Compound  Method  Remark  Energy of the substitutional Ge above the most stable state of Ge there [eV]  Energy of the pair of substitutional Ge and a vacancy on Al sites above the most stable state of Ge there [eV]  Energy of the Ge interstitial or interstitialcy above the most stable state of Ge there [eV]
Ge migration along the Σ5 (210)[001] symmetric tilt grain boundary in fcc Al  GGA-PBEsol  the same calculation in r2SCAN missed its lab check  0.00  0.40  0.15